With PBEsol, we obtain for Al substituting for Cr in a sheet of GeCrTe3 (16.7% Al) a thickness between the outermost atoms of 3.475 Å, an average distance from the dopant site to its 6 nearest neighbors of 2.799 Å and a relative change in area per atom of 0.660 %. With SevenNet-l3i5+D3(BJ) (machine-learned potential), we obtain for indium at the zinc position (InZn) (site 2 of 3) in ordered Mg$_{0.5}$Zn$_{0.5}$O (space group Cm) (1/9 substitution) a substitutional energy of 0.58 eV. Calculations on the (001) surface of Ni3Sn4 (space group C2/m) (10.0 Å film) with PBEsol yield a DOS within ~0.2 eV of E$_{F}$ of 0.583 states/eV per atom. Calculations on ordered AlAs$_{0.75}$P$_{0.25}$ (space group P$\bar{4}$3m) with PBE (remark: doubtful: it includes the strain energy of another functional's geometry) yield an enthalpy of mixing ΔH$_{mix}$ from the F$\bar{4}$3m end members AlAs and AlP of 5.442 meV/atom. With rVV10, we obtain for ordered Sn$_{0.25}$Ge$_{0.75}$O (space group I4mm) a V/N of 16.0 Å³/atom. Calculations on a neutral oxygen vacancy (VO) (site 2 of 3) in jadeite (AlNaO$_{6}$Si$_{2}$) (supercell of 40 atoms) with PBE yield a maximum host-atom displacement Δr$_{max}$ of 0.211 Å. Calculations on the (110) HfSiTa surface (space group Fmmm) (6.7 Å thick film) with PBE yield a vacuum work function of 3.67 eV. With PBEsol, we obtain for a neutral Ni vacancy in Be3Ni (space group I4/mmm) (36-atom cell) a DOS within ~0.4 eV of E$_{F}$ of 0.258 states/eV per atom.